{"compound": "cubic BaPbSc4O8", "space_group": "F-43m", "method": "r2SCAN", "formation energy per atom [eV atom⁻¹]": -3.29}
{"compound": "rhombohedral ZrW3CrN5", "space_group": "R3m", "method": "TM", "remark": "doubtful: it includes the strain energy of another functional's geometry", "formation energy per atom [eV atom⁻¹]": -0.39}
{"compound": "Ba2Sr2PbGeS8", "space_group": "Pm", "method": "PET-OMAD-S+D3(BJ) (machine-learned potential)", "formation energy per atom [eV atom⁻¹]": -1.49}
{"compound": "monoclinic PtRuGeSi", "space_group": "Pm", "method": "PBEsol", "formation energy per atom [eV atom⁻¹]": -0.57}
{"compound": "monoclinic Ag5Tl3", "space_group": "C2/m", "method": "PBEsol", "remark": "doubtful: the cells may differ in a second way, such as a distortion that only some of them made, so their differences needn't come from the stated change", "formation energy per atom [eV atom⁻¹]": 0.11}
{"compound": "orthorhombic V2FeGa", "space_group": "Ama2", "method": "RPA@r2SCAN", "formation energy per atom [eV atom⁻¹]": -0.24}
{"compound": "monoclinic Cs4CuAgAs2", "space_group": "C2/m", "method": "PBEsol", "formation energy per atom [eV atom⁻¹]": -0.33}
{"compound": "rhombohedral ordered Mg0.5Zn0.5O", "space_group": "R-3m", "method": "SevenNet-0 (machine-learned potential)", "formation energy per atom [eV atom⁻¹]": -2.04}
{"compound": "monoclinic Mg2Ga", "space_group": "C2/m", "method": "PBEsol", "formation energy per atom [eV atom⁻¹]": -0.08, "experiment": "Mg2Ga (P-62c): formation enthalpy = -27.2 kJ/mol (derived from measured fusion and liquid mixing enthalpies, fusion and mixing calorimetry)"}
{"compound": "trigonal ZrSnPtS6", "space_group": "P3m1", "method": "rev-vdW-DF2", "formation energy per atom [eV atom⁻¹]": -0.90}
{"compound": "monoclinic Co3Ni4Pd", "space_group": "P2/m", "method": "PET-OMat-S (machine-learned potential)", "formation energy per atom [eV atom⁻¹]": 0.02}
{"compound": "tetragonal Co3AgAl3", "space_group": "I4mm", "method": "r2SCAN", "remark": "doubtful: it includes the strain energy of another functional's geometry", "formation energy per atom [eV atom⁻¹]": -0.09}
{"compound": "monoclinic Sn2Se3", "space_group": "C2/c", "method": "HSE06", "remark": "doubtful: it includes the strain energy of another functional's geometry", "formation energy per atom [eV atom⁻¹]": -0.25}
{"compound": "FeCo7", "space_group": "P4/mmm", "method": "PET-OMat-S (machine-learned potential)", "formation energy per atom [eV atom⁻¹]": 0.01}
{"compound": "monoclinic PdPt2BiTe", "space_group": "P21/m", "method": "HSE06", "remark": "doubtful: it includes the strain energy of another functional's geometry", "formation energy per atom [eV atom⁻¹]": -0.32}
{"compound": "rhombohedral Ti3S5Se", "space_group": "R3", "method": "r2SCAN+rVV10", "formation energy per atom [eV atom⁻¹]": -1.54}
{"compound": "monoclinic CrPd2Cu6", "space_group": "C2/m", "method": "MACE-MPA-0 (machine-learned potential)", "formation energy per atom [eV atom⁻¹]": -0.01}
{"compound": "trigonal Sc2SnN3", "space_group": "P-3m1", "method": "PET-OMAD-S (machine-learned potential)", "formation energy per atom [eV atom⁻¹]": -1.18}
{"compound": "Hf3Zr3PdSb2", "space_group": "P-62m", "method": "PET-OMat-S (machine-learned potential)", "formation energy per atom [eV atom⁻¹]": -0.57}
{"compound": "V3Mo2Cr4", "space_group": "P-3m1", "method": "PET-OMat-S (machine-learned potential)", "formation energy per atom [eV atom⁻¹]": -0.06}
{"compound": "monoclinic Si3CSe8", "space_group": "C2", "method": "r2SCAN", "formation energy per atom [eV atom⁻¹]": -0.12}
{"compound": "trigonal BaBe2NiB2O6F2", "space_group": "P-3", "method": "PBEsol", "formation energy per atom [eV atom⁻¹]": -2.64}
{"compound": "orthorhombic ordered ZrNBr0.25Cl0.25I0.5", "space_group": "Aem2", "method": "PET-OMat-S+D3(BJ) (machine-learned potential)", "formation energy per atom [eV atom⁻¹]": -1.79}
{"compound": "tetragonal In3PSb2", "space_group": "P4/mmm", "method": "HSE06", "formation energy per atom [eV atom⁻¹]": 0.21}
{"compound": "hexagonal Zr2Ir2SnAl", "space_group": "P-6m2", "method": "AM05", "formation energy per atom [eV atom⁻¹]": -0.71}
{"compound": "rhombohedral WAl2Mo2C5", "space_group": "R3m", "method": "GAM", "remark": "doubtful: it includes the strain energy of another functional's geometry", "formation energy per atom [eV atom⁻¹]": 0.80}
{"compound": "orthorhombic PbBi3O7", "space_group": "C2221", "method": "PBEsol", "formation energy per atom [eV atom⁻¹]": -1.12}
{"compound": "Sc2PAlO6", "space_group": "R3", "method": "AM05", "remark": "doubtful: it includes the strain energy of another functional's geometry", "formation energy per atom [eV atom⁻¹]": -2.77}
{"compound": "monoclinic ScC2", "space_group": "C2/m", "method": "WC", "remark": "doubtful: it includes the strain energy of another functional's geometry", "formation energy per atom [eV atom⁻¹]": -0.35}
{"compound": "rhombohedral Zn6Sn", "space_group": "R-3m", "method": "PBEsol", "formation energy per atom [eV atom⁻¹]": 0.11}
{"compound": "Pb3S2Te", "space_group": "C2/m", "system": "C2/m order", "method": "PET-OMat-S (machine-learned potential)", "formation energy per atom [eV atom⁻¹]": -0.48}
{"compound": "hexagonal CeLi2Zn3", "space_group": "P6/mmm", "method": "LDA", "remark": "doubtful: it includes the strain energy of another functional's geometry", "formation energy per atom [eV atom⁻¹]": -0.09}